First-principles data

Calculations on tetragonal LaPdPt₂ (P4/mmm) with DFT-r2SCAN yield an ε2^inter(3 eV) of 17 and an ε2^inter(5 eV) of 13.